Crystal	Space group	Case	Theory	Electronic density of states near the Fermi level (within about 0.4 eV) [states/eV per atom]
TaSi2	P3212	Na substituting for Ta, 1 in 9	r²SCAN	0.266